TiCl4 adsorption complex on clean Ru(0001), coverage 0.99 per nm², intact by vdW-DF2 (remark: the same calculation in r2SCAN+rVV10 missed its lab check) => binding energy to the surface (negative if bound) -1.78 eV